Calculated properties

HISS predicts that interstitial O near the interface of amorphous HfO2 on amorphous SiO2 (1.0 Å into the amorphous HfO2 from interface 2, bonded to 2 Hf + 1 O at charge +2, bonded to 2 Hf + 1 Si at charge -2) (remark: one site in one model; a metastable level in HSE06; the defect moves or rebonds away from this site; not converged with the cell's size; the same calculation in HSE06 missed its lab check) has a Fermi level above the amorphous HfO2 VBM at which charge states -1 and -2 have equal formation energy of 2.42 eV.

TASK predicts that missing O atom with H added, near the boundary of amorphous HfO2 on amorphous Al2O3 (5.0 Å into the amorphous Al2O3 from interface 1) (remark: one site in one model; the passivant doesn't stay bonded at the defect; includes a wider rearrangement of the stack; an unsure charge correction; its depth differs with its charge; the same calculation in HSE06 missed its lab check) has a Fermi level above the amorphous HfO2 VBM at which charge states +3 and +1 have equal formation energy of 2.43 eV.